At the ωB97M(2)//PBE0-D3(BJ) level, the gas-phase reaction SnMe3(iPr) → SnHMe3 + propene (remark: not checked against measurements) shows an enthalpy change of the reaction at 298 K of 95.1 kJ mol⁻¹.

According to r2SCAN with semicore states, an O atom (bonded to 3 In and 1 Ga at 2.00 to 2.30 Å) in amorphous In-Ga-Zn oxide (In:Ga:Zn = 10:1:1) (defect-free, quenched sample 3) (remark: such values missed their lab check; a learned potential made the glass; the sign means little, as η is near 1) has a ¹⁷O quadrupole coupling C_Q (eQV_zz/h) of 0.89 MHz.

According to r2SCAN, interstitial H in a TaN(001)/a-HfO₂/TaN(001) stack (3.2 Å inside the electrode from interface 1, 8.0×10¹³ per cm²) (remark: one site in one model) has a shortest interatomic distance from the H atom to a bonded neighbor, Ta of 1.84 Å and a q_B(H), the net Bader charge of -0.56 e.

At the PBE0-D3(BJ)/SMD//B3LYP-D4 with no outer waters level, the aqueous conversion of [Co(OH)2(H2O)4] (octahedral, quartet) to [Co(OH)2(H2O)2] (tetrahedral, quartet) (balanced by liquid water) (remark: not checked against measurements) shows a ΔG° at 25 °C of -21.7 kJ mol⁻¹.

According to PBEsol, polar orthorhombic ZrO₂ (space group Pca2_1) with 6.25% of the cations replaced by Sc and 6.25% by Ta (stress-free, one quasi-random Zr28Sc2Ta2O64 cell, uniform polarization reversal with oxygen crossing the cation planes, through Pbcm) (remark: not checked against measurements) has a ferroelectric switching barrier of 131.0 meV per formula unit, an energy of the switched state referenced to the as-built state, dopants staying on the same sites of 0.3 meV per formula unit and a c-axis spontaneous polarization, half the polarization change on switching of 66.8 μC/cm².

At the LAK on r2SCAN geometries level, an O atom (bonded to 2 Ga and 1 Zn; to 1 In, 2 Ga and 1 Zn without the defect; 2.49 Å from the defect) at an O vacancy (charge +2; the missing O was bonded to 2 In and 2 Zn; nearest metals Zn at 2.5 Å, Zn at 2.5 Å, In at 2.5 Å, In at 3.0 Å and Zn at 3.1 Å) in amorphous In-Ga-Zn oxide (In:Ga:Zn = 2:1:3) (remark: such values missed their lab check; a learned potential made the glass) shows a ¹⁷O quadrupole coupling C_Q (eQV_zz/h) of 3.08 MHz.

At the rev-vdW-DF2 level, an ordered monolayer of the thiol C12H26S (R-SH → RS* + ½ H2, R = dodecyl) on pristine TiN(100) (4.48 molecules per nm², 2 per cell) (remark: this kind of calculation missed its lab check; such changes were mostly too negative) shows a ΔWF upon coating of 0.87 eV.

According to rev-vdW-DF2//r2SCAN+rVV10, acetic acid adsorbed on Si(100)-(2×1), with one Cl on each dimer atom (coverage 0.85 per nm², intact) (remark: not checked against measurements) has a ΔE_ads (negative means binding) of -0.22 eV.

At the harmonic transition-state theory on optB88-vdW//rev-vdW-DF2 level, the reaction CH3NC* → CH2NC* + H* on Co/Si-terminated CoSi(100) (remark: the same calculation in rev-vdW-DF2 missed its lab check on barriers) shows a lg(k_fwd/s⁻¹) at 200 °C of 0.4, a lg(k_fwd/s⁻¹) at 300 °C of 2.3, a lg(k_fwd/s⁻¹) at 400 °C of 3.6 and a 300 °C reverse rate constant per site at unit coverages, log10(k/s⁻¹) of 8.6.

According to transition-state theory on r2SCAN+rVV10, the reaction GeCl4 → GeCl3* + Cl* on amorphous SiO₂ after drying, with exposed, strained Si and a free OH coverage of 1.4 per nm² (1.45 nm² cell, gas at 10 Pa) (remark: this method missed its lab check on sticking probabilities; one patch of a glass that a learned potential made; the product can fall back, so it assumes a further step that takes 1 s; the slab has a lower form; with estimated vibrations) has a log10 of net reaction events per site per second at 150 °C, disregarding competing reactions of -2.1, a log10 of net reaction events per site per second at 250 °C, disregarding competing reactions of -4.1, a log10 of net reaction events per site per second at 350 °C, disregarding competing reactions of -5.5 and a log10 of net reaction events per site per second at 450 °C, disregarding competing reactions of -6.5.

At the transition-state theory on rev-vdW-DF2//r2SCAN+rVV10 level, the reaction [C2H5O]* + MoCl5 → Cl* + [C2H5O]MoCl4 at a full inhibitor layer of ethanol (bound by EtOH + OH* → C2H5O* + H2O; 5.9 per nm²), less one molecule per cell, on amorphous HfO₂ with 6.7 OH/nm² (1.19 nm² cell, gas at 10 Pa) (remark: not checked against measurements; a structure isn't fully relaxed; from a constrained structure, not a true saddle; in the adsorbed product the ligand only bridges to the surface; its electronic state is in doubt; one patch of a glass that a learned potential made; the separated products may be too high; the top may be a constrained point on the way into the layer; with estimated vibrations) shows a log10 of net reaction events per site per second at 250 °C, disregarding competing reactions of -2.8, a log10 of net reaction events per site per second at 400 °C, disregarding competing reactions of -2.7 and a log10 of net reaction events per site per second at 550 °C, disregarding competing reactions of -2.5.

According to optB88-vdW//rev-vdW-DF2, SiBrCl₂* dissociation into SiCl₂* and Br* on the Si-terminated C49-TiSi₂(021) surface (a < c < b) (remark: not checked against measurements) has a reaction energy for separately adsorbed reactants and products of -0.60 eV.

According to rev-vdW-DF2//r2SCAN+rVV10, the reaction EtSH → SH* + C2H5* (EtSH = ethanethiol) on Cu (111), bare (0.88 nm² cell) (remark: r2SCAN+rVV10 missed its lab check on barriers) has a transition-state energy relative to the adsorbed state of 1.10 eV and an energy of the transition state with respect to the separated reactants of 0.36 eV.

At the HSE06 (partly with r2SCAN force constants) + T-matrix and Boltzmann transport level, Pb on C's site in 4H-SiC (P63mc) (4H polytype, hexagonal (h) C site, neutral, 1e20 defects/cm³, 300 K, relaxation-time approximation) (remark: the same calculation in r2SCAN missed its lab check; from a small supercell, whose images affect the defect strongly) shows a phonon frequency at 50% cumulative lattice thermal conductivity of 5.8 THz and a phonon mean free path at 50% cumulative thermal conductivity of 100 nm.

According to LAK on r2SCAN geometries, a Ga atom (bonded to 4 O at 1.81 to 1.88 Å) (the lower in coupling of 2 such) in In-Ga-O in the amorphous phase (In:Ga at. ratio 1:5) (defect-free, quenched sample 2) (remark: such values missed their lab check; a learned potential made the glass) has a ⁷¹Ga quadrupole coupling C_Q (eQV_zz/h) of -18.4 MHz.

At the LAK on r2SCAN+rVV10 geometries level, Nb-doped 2H-WS₂ (P63/mmc, 12.5% of W sites substituted, 2.3×10²¹ cm⁻³) (bulk layered crystal, periodic array of neutral dopants, at the undoped r2SCAN+rVV10 lattice, no spin-orbit coupling) (remark: not checked against measurements) shows an energy of the VBM above the Fermi level for the undoped host at the same hole concentration, assuming rigid bands of 0.759 eV and a rigid-band density of states at the Fermi level of the undoped host at the same hole concentration of 9.1e+21 per eV per cm³.

At the a collision-limit estimate on CCSD(T)//PBE0-D3(BJ) level, the gas-phase reaction Si(NMe2)2(OH)2 → Si(NMe2)2(OH) + OH (remark: not checked against measurements) shows a log10 k_∞ (s⁻¹), upper bound, 200 °C of -43.5, a log10 k_∞ (s⁻¹), upper bound, 300 °C of -32.6 and a log10 k_∞ (s⁻¹), upper bound, 400 °C of -25.0.

According to ωB97M-V//ωB97X-D3(BJ), the reaction WF₄(OH)(g) + e⁻ → WF₄⁺(g) + OH⁻(g) + e⁻ (remark: not checked against measurements) has a thermochemical threshold at 0 K of 11.26 eV.

At the CCSD(T)//ωB97X-D3(BJ) level, the appearance of F⁺ from gaseous SiFCl₂I under electron impact (co-products: SiCl₂I + 2 e⁻) (remark: not checked against measurements) shows a thermochemical threshold at 0 K of 23.82 eV.

At the rev-vdW-DF2 level, an antiparallel bilayer of CdBr2 on InSe in AbbA BaC stacking (sites lettered from the bottom, anions in capitals, strained to a common lattice) (remark: not checked against measurements) shows a Δφ (electrostatic potential in vacuum, above minus below) of 56.7 mV, an interlayer shear mode (SM) frequency for rigid layers of 12.2 cm⁻¹ and an out-of-plane rigid-layer mode frequency of 24.8 cm⁻¹.

At the r2SCAN+rVV10 level, the ligand transfer F* + SiCl2(CH3)2 → Cl* + SiFCl(CH3)2, which hands Cl to a top Al atom (originally bonded to 2 O and 2 F) on a-Al₂O₃ with 7.2 F/nm² (1.11 nm² cell) (remark: one patch of a glass that a learned potential made; the surface is metastable, as it has a lower form) shows a ZPE correction to the activation energy from the adsorbed state of 0.00 eV, a ZPE(TS) − ZPE(separated reactants) of 0.03 eV, a ΔZPE_ads (before reaction) of 0.03 eV and a zero-point vibrational energy correction to the overall reaction energy, separated reactants to separated products of 0.00 eV.

According to r2SCAN+rVV10//rev-vdW-DF2, the reaction cod* + O* → cyclo[CCH2CH2CHCHCH2CH2CH]* + OH* on Ir(111) (cod: 1,5-cyclooctadiene) (remark: the same calculation in rev-vdW-DF2 missed its lab check) has an energy barrier measured from the isolated adsorbed reactants of 1.04 eV.

According to r2SCAN+rVV10, one Sb atom on free-standing monolayer 1T-HfSe2 with one Se vacancy in the upper face (where it lands from above) has a Bader charge of Sb of -0.76 e and a distance of closest approach between Sb and Hf atoms of 2.90 Å.

According to rev-vdW-DF2, the reaction Ni(Me-amd)2* + H* → Ni(Me-amd)* + HMe-amd* on Si-terminated NiSi2(111) (HMe-amd: N,N'-dimethylacetamidine, Me-amd: N,N'-dimethylacetamidinate) (remark: this method missed its lab check; the saddle is only one stage's, and another may be higher; DFT didn't follow the whole path) has an energy barrier measured from the isolated adsorbed reactants of 1.29 eV.

According to rev-vdW-DF2, Al(Me-amd)I2 adsorbed on Al/Co-terminated CoAl(110) (Me-amd: N,N'-dimethylacetamidinate) (remark: this method missed its lab check; an adsorbate has partly split) has a binding energy to the surface (negative if bound) of -3.51 eV and an E_form (ref. Al(s), CH₄(g), NH₃(g), HI(g), H₂(g)) of -2.32 eV.

At the ωB97M-V//ωB97X-D3(BJ) level, gaseous ZrF4(thf) (name: tetrafluoro(tetrahydrofuran)zirconium) (remark: not checked against measurements; the ion is at best metastable) shows an anion VDE of 1.00 eV.

According to CCSD(T)//ωB97X-D3(BJ), the SiClBr + F⁻ channel of DEA to gaseous SiFClBr (remark: not checked against measurements) has a thermochemical threshold at 0 K of 1.29 eV.

At the rev-vdW-DF2 level, solid Zr(C4H9Se)2(C5H5)2 (C4H9Se has SMILES CC(C)(C)[Se-]) (molecular crystal, space group P41212, 4 formula units per primitive cell) (remark: this method missed its lab check on differences between like compounds; melting and decomposition are ignored; this method overstates metal-organics' vapor pressures, on average over tenfold; this functional's sublimation energies depend on the pseudopotentials) shows a log10(p_vap/Pa) at 25 °C of -6.4, a log10(p_vap/Pa) at 150 °C of 0.6, a log10(p_vap/Pa) at 200 °C of 2.4, a log10(p_vap/Pa) at 250 °C of 3.8 and a sublimation temperature T_sub at a vapour pressure of 1 mmHg of 465 K.

According to r2SCAN (VASP), As on Ge's site at the extrinsic stacking fault on (111) in Ge (Fd-3m) (charge +1) has an arsenic Bader net charge at the nearest site to the fault plane of -0.4 e, a d_min(As–Ge) at the site closest to the fault plane of 2.502 Å, an off-center displacement of As at the site closest to the fault plane of 0.01 Å, a Bader charge of As far from the fault of -0.4 e, a smallest arsenic–germanium separation well away from the fault of 2.506 Å and an As off-site displacement (far from the fault plane) of 0.00 Å.

At the ωB97M-V//ωB97X-D3(BJ) level, the gas-phase dissociation SbHMe2⁺ → SbMe2⁺ + H (remark: not checked against measurements) shows a ΔE_diss(0 K) of 2.05 eV.

At the r2SCAN ΔSCF on r2SCAN+rVV10 geometries level, AlN(10-10) with one OH on each surface Al atom and one H on each surface N atom (remark: its lab check passed, but had no case like this; the surface is metastable, as it has a lower form; its calibration, in a metal, may not carry over) shows a binding energy E_b of the 2p3/2 level of interior aluminum approximately 6 Å deep (with respect to the vacuum level, aligned to one measured peak) of 78.35 eV.

At the scalar-relativistic r2SCAN level, a free pair of neutral phosphorus and selenium atoms (lowest electronic state found) shows a highest occupied molecular orbital energy at a separation of 1.1 Å of -2.55 eV, a highest occupied molecular orbital energy at a separation of 1.2 Å of -2.67 eV, a highest occupied molecular orbital energy at a separation of 1.3 Å of -2.86 eV, a highest occupied molecular orbital energy at a separation of 1.4 Å of -3.10 eV, a highest occupied molecular orbital energy at a separation of 1.5 Å of -3.38 eV and a highest occupied molecular orbital energy at a separation of 1.6 Å of -3.67 eV.